Simulation summary

MgCdRh8Zn4Ge2 (I4/mmm) / DFT (LDA) (remark: doubtful: it includes the strain energy of another functional's geometry) / formation enthalpy: -0.47 eV per atom